According to HSE, LuO(OH) (Pmn2₁) has a formation energy from the elements of -2.67 eV atom⁻¹.

At the r²SCAN+U level, Co₃Ru₂Br₁₂ (cobalt ruthenium bromide) (P31m) shows a density of 4.74 g/cm^3, an energy relative to the most stable decomposition products of 7 meV/atom and a density of states at the Fermi level of 0.13 per eV per atom.